Simulation summary

scalar-relativistic ωB97M-V run on free pair of neutral yttrium and indium atoms, lowest electronic state found, spin-unrestricted (remark: unlike r2SCAN's) finished: net number of unpaired spins (0.3 Å apart) = 2, net number of unpaired spins (0.8 Å apart) = 0.00, net number of unpaired spins (1.4 Å apart) = 0.00, net number of unpaired spins (1.8 Å apart) = 0.00
ωB97M-V//ωB97X-D3(BJ) run on addition channel of the gas-phase WO2Cl2 + H2 reaction leading to WH(O)(OH)Cl2 finished: Eckart tunneling factor at the highest transition state (100 °C) = 13, Eckart tunneling factor at the highest transition state (200 °C) = 3.8, Eckart tunneling factor at the highest transition state (300 °C) = 2.3, Eckart tunneling factor at the highest transition state (400 °C) = 1.8